Calculated properties

Calculations on orthorhombic NiZrSi (No. 62) with r²SCAN yield a θD from elastic constants of 539.9 K.